Mg₂PbSnSe₂Te₂ [P3m1, #156], -1% equibiaxial strain in (0001) by WC (remark: doubtful) => electron effective mass 0.31 electron masses
ZnMgC₂N₄ [R3̄m, #166] by HSE06 => electron effective mass 0.78 electron masses
Sc₂SnSe₂Te₂ [C2, #5], C2 configuration by PBEsol (remark: doubtful) => electron effective mass 0.42 electron masses
C₁₂H₁₆CdN₂S₈ [C2/m, #12], +1.6% equibiaxial strain in (010) by LDA => electron effective mass 1.78 electron masses
CsPo [Pbam, #55], +1% equibiaxial strain in (001) by optB88-vdW => electron effective mass 0.68 electron masses
6H-SiC, applied [11̄00]–[112̄0] shear of +0.75% by PBEsol (remark: doubtful) => electron effective mass 0.48 electron masses; vs experiment: unstrained SiC (6H, P63mc): electron mass 0.61 m_e
PtBaO₃ [P6₃22, #182] by PBEsol (remark: doubtful) => electron effective mass 2.09 electron masses
Pd₂TiZrSi₂ [R3m, #160], +2.4% equibiaxial strain in (112̄0) by PBEsol (remark: doubtful) => electron effective mass 0.85 electron masses
NiZnC6N6 [Fm-3m] by PBEsol => electron effective mass 3.20 electron masses
C₆H₃Cl₃ [C2/c, #15], at 4 gigapascals by r²SCAN+rVV10 => electron effective mass 2.07 electron masses
Ga₂MgSiN₄ [I4̄2m, #121] by PBEsol => electron effective mass 0.27 electron masses
InAlPAs [P3m1], -3% uniaxial strain along [1-100] by r2SCAN => electron effective mass 0.38 electron masses
SrB2S4 [Cccm] by rSCAN => electron effective mass 0.60 electron masses
C₆Br₆ [P2₁/c, #14], ε_biax = +1.5% in the (100) plane, all other strains zero by HSE06+D3 => electron effective mass 0.61 electron masses
MnCaBaO₄ [I4mm, #107] by PBEsol (remark: doubtful) => electron effective mass 0.40 electron masses
MoWN4 [P-6m2], +1% biaxial strain in the (11-20) plane by HSE06 => electron effective mass 0.56 electron masses
Pb₂SiO₄ [Pnma, #62] by r2SCAN => electron effective mass 0.98 electron masses
C16H6Cl2N4 [P21/c] by rVV10 => electron effective mass 2.29 electron masses
C6H8Br4Hg2N2 [P-1] by r²SCAN+D4 => electron effective mass 1.47 electron masses
ZnSnAsP [I212121] by HSE06 => electron effective mass 0.07 electron masses
BaRbCl₃ [R3̄, #148] by mBEEF => electron effective mass 0.53 electron masses
cubic pyrochlore Ta₂Ca₂O₇, -2% equibiaxial strain in (001) by HSE06 => electron effective mass 0.67 electron masses
triclinic Mo₂Ag₂O₇, -1% equibiaxial strain in (100) by r2SCAN => electron effective mass 2.43 electron masses
Ag₄KRbCs₆P₄ [Cm, #8] by HSE06 (remark: doubtful) => electron effective mass 0.45 electron masses